Simulation summary

crystal & space group & system & method & mean Mg–O distance (defect Mg to 4 O neighbours) [Å] & O-O bond distance at the defect site [Å] & total spin moment m_spin [Bohr magnetons] \\
\hline
monoclinic HfO2 & P2_1/c, No. 14 & Mg atom occupying a Hf lattice site, C1 geometry, q = 0 & DFT (r2SCAN) & 2.063 & 1.493 & 0 \\